ZnSbCl7 (Fddd) | r2SCAN+rVV10 | density 3.24 g/cm³ | energy above competing phases 1 meV/atom | cohesive energy 2.60 eV/atom
NaMnTe2 (R-3m, No. 166) | r²SCAN | density 5.10 g/cm³ | cohesive energy 2.93 eV/atom | states at Fermi level 0.406 per eV per atom; vs experiment: NaMnTe2 (P3m1): density 4.068 g/cm³ (single crystal, X-ray density, single-crystal X-ray diffraction)
FeNi (Fd-3m) | GGA-PBEsol | density 8.80 g/cm³ | energy above competing phases 90 meV/atom | states at Fermi level 1.18 per eV per atom; vs experiment: FeNi (tetrataenite, P4/mmm): density 8.275 g/cm³ (calculated from cell)
GeAsSe (Pnna), no spin | r2SCAN+rVV10 | density 4.88 g/cm³ | cohesive energy 3.48 eV/atom; vs experiment: GeAsSe (Pnna): density 5.03 g/cm³ (X-ray density, X-ray diffraction)